{"formula": "zinc-blende GaSb", "case": "beryllium–gallium defect pair (BeGa–GaSb), defect charge -1, point group C3v", "xc": "HSE06 at r2SCAN's lattice", "average distance between the defect Be and its 3 neighbouring Sb atoms in a supercell of 64 lattice sites sampled at a single k-point [Å]": 2.411}
{"formula": "Si₃H₈(ads) → SiH₃SiH₂(ads) + SiH₃(ads) on Si-terminated TiSi₂(111) (C54 phase) precovered with 4.4×10¹⁴ CH₃CH(CH₃)O per cm²", "case": "lateral cell area: 1.36 nm²", "xc": "r2SCAN+rVV10//rev-vdW-DF2", "remark": "the same calculation in rev-vdW-DF2 missed its lab check on clean surfaces' barriers; the layer has a lower arrangement that the search missed; the saddle has no imaginary mode on a rigid slab; the surface itself rearranges; counts from the reactant's rearranged layer; the top may be too high, as its layer is in a higher form than the reactant's; the search may have missed a lower arrangement of the layer; it binds differently on the clean surface", "transition-state destabilisation relative to the clean surface, both energies referenced to the gas (positive = less stable) [eV]": 2.41}
{"formula": "amorphous indium zinc oxide with an atomic In:Zn ratio of 1:2", "case": "In atom (neighbours O at 2.09, 2.11, 2.12 and 2.22 Å; nearest metal Zn at 2.99 Å; 1.99 Å from the defect) with the most spin in its sphere at an O vacancy with one H 2.0 Å away (charge 0; as H on metal; the missing O was bonded to 2 In and 2 Zn; the metals nearest to the vacant site are Zn at 1.9 Å, In at 2.0 Å, In at 2.2 Å, Zn at 3.0 Å and Zn at 3.3 Å)", "xc": "LAK on r2SCAN geometries", "remark": "a learned potential made the glass; it may ionize in a larger cell; this form is never the stable one in HSE06", "integrated s spin density within the atom's PAW sphere [electrons]": 0.050, "atomic p spin population (PAW sphere) [electrons]": 0.064, "on-site d spin population (PAW sphere) [electrons]": 0.010}
{"formula": "monoclinic ZrO₂", "case": "carbon–titanium defect pair (CO–TiZr), charge -1, spin 1/2, on the O site with 4 Zr at a mean 2.21 Å, about C1 symmetry, nucleus: O with 3 Zr at 2.10 to 2.23 Å and 1 Ti at 2.42 Å, 2.66 Å from the atom with the most spin", "xc": "HSE", "remark": "this charge is never the stable one", "¹⁷O Fermi contact term [MHz]": -14.5, "electron–nuclear dipolar coupling constant T for ¹⁷O (A∥ = A_iso + 2T) [MHz]": -3.87, "¹⁷O NQCC [MHz]": -1.10, "η_EFG": 0.39, "atomic spin population (Voronoi partitioning) [electrons]": 0.025, "PAW-sphere s spin population of the atom [electrons]": 0.002}
{"formula": "monoclinic HfO2", "sg": "P21/c", "case": "Nb on Hf's site next to a vacancy of Hf, charge -3", "xc": "r²SCAN", "remark": "such values missed their lab check, which had only other elements", "Hf 4f initial-state CLS (binding-energy scale, perfect-crystal reference) of one atom at a distance of 3.3 Å from the defect centre [eV]": -0.48, "Hf 4f initial-state CLS (binding-energy scale, perfect-crystal reference) of one atom at a distance of 3.6 Å from the defect centre [eV]": -0.90, "Hf 4f initial-state CLS (binding-energy scale, perfect-crystal reference) of one atom at a distance of 4.3 Å from the defect centre [eV]": -0.86, "Hf 4f initial-state CLS (binding-energy scale, perfect-crystal reference) of one atom at a distance of 4.5 Å from the defect centre [eV]": -0.62}
{"formula": "tin-doped HfO₂ in the polar Pca2_1 phase, Sn on 6.25% of cation sites", "case": "(111) epitaxial film, biaxial strain of +2%, alloy modelled by one Hf₃₀Sn₂O₆₄ SQS, spatially uniform switching via a tetragonal structure", "xc": "HSE06 on r2SCAN+rVV10 geometries", "remark": "not checked against measurements; the tetragonal structure is distorted", "ferroelectric switching energy barrier [meV per formula unit]": 67.2}
{"formula": "bixbyite Y₂O₃", "case": "calcium dopant on an yttrium site (CaY), charge 0, spin 1/2, on the Y site with 6 O at a mean 2.28 Å, about C1 symmetry, nucleus: O with 3 Y at 2.24 to 2.28 Å and 1 Ca at 2.37 Å, 2.96 Å from the atom with the most spin", "xc": "DD-PBE0 on HSE06 geometries", "remark": "a lower, rearranged state exists", "¹⁷O Fermi contact term [MHz]": -3.03, "electron–nuclear dipolar coupling constant T for ¹⁷O (A∥ = A_iso + 2T) [MHz]": -4.45, "¹⁷O NQCC [MHz]": 0.91, "atomic spin population (Voronoi partitioning) [electrons]": 0.024}
{"formula": "MoN", "sg": "Pnma", "case": "interstitial carbon atom (Cᵢ), another low-energy site, C kicks out an N and takes its site, C next to 1 N, host N displaced off lattice sites, 0.52 Å from the nearest ideal N site", "xc": "r²SCAN", "remark": "not checked against measurements", "relative energy above the r2SCAN lowest-energy site, where C has 6 Mo nearest neighbors and host N atoms are relaxed off their lattice sites, no ZPE [eV]": 0.06}
{"formula": "rutile TiO2 with 4 interstitial H and 1 Ti vacancy in 16 formula units", "case": "stress-free P1 cell, most stable atomic arrangement found, axes from the ideal rutile unit cell (a ≤ b)", "xc": "LDA", "remark": "not checked against measurements; the rutile cell can't hold a distortion that may lower it; the cell is polar, so this may be a frozen ferroelectric's response; undoped rutile TiO2 comes out much too soft; includes local shifts around the defects", "ionic polarisation using formal charges [μC/cm²]": 5.9}
{"formula": "cubic In₂O₃", "case": "beryllium dopant on an indium site (BeIn), charge 0, spin 1/2, on the In site with 6 O at a mean 2.19 Å, about C1 symmetry, nucleus: In with 6 O at 2.09 to 2.21 Å, 2.18 Å from the atom with the most spin", "xc": "PBEsol on HSE06 geometries", "remark": "a lower, rearranged state exists", "CQ(¹¹⁵In) [MHz]": -145, "atomic spin population (Voronoi partitioning) [electrons]": -0.007}
{"formula": "θ-Al₂O₃", "sg": "C2/m", "case": "silicon–hydrogen defect pair (Si_Al–Hᵢ), charge +1, spin 1/2, on the Al site with 4 O at a mean 1.77 Å, about C1 symmetry, nucleus: O with 1 Si at 1.70 Å and 3 Al at 2.01 to 2.13 Å, 2.15 Å from the atom with the most spin", "xc": "HSE", "remark": "this charge is never the stable one", "¹⁷O Fermi contact term [MHz]": -37.8, "electron–nuclear dipolar coupling constant T for ¹⁷O (A∥ = A_iso + 2T) [MHz]": -8.09, "¹⁷O NQCC [MHz]": -3.59, "η_EFG": 0.14, "atomic spin population (Voronoi partitioning) [electrons]": 0.046, "PAW-sphere s spin population of the atom [electrons]": 0.004}
{"formula": "a Ge vacancy near the interface of pseudomorphic Si0.5Ge0.5 on Si(001)", "case": "7.7 Å into the Si0.5Ge0.5 from interface 1, at a site bonded to 3 Ge + 1 Si", "xc": "HISS", "remark": "one site in one model; one charge is only metastable; a nearby site is lower; a lower state of another sort isn't counted; the same calculation in HSE06 missed its lab check", "+1/0 trap level above the Si₀.₅Ge₀.₅ valence band edge [eV]": -0.23}